Calculated properties

Ir2Rh (P4/mmm, tetragonal); r2SCAN; ratio of absorption cross-section to particle volume for a small sphere suspended in water at wavelengths of 400 to 700 nm 6.5 μm²/μm³; ratio of absorption cross-section to particle volume for a small sphere suspended in water at wavelengths of 700 to 1350 nm 1.8 μm²/μm³
Ga3Ag2Y2 (Cmcm, orthorhombic); r2SCAN; ratio of absorption cross-section to particle volume for a small sphere suspended in water at wavelengths of 400 to 700 nm 19 μm²/μm³; ratio of absorption cross-section to particle volume for a small sphere suspended in water at wavelengths of 700 to 1350 nm 7.1 μm²/μm³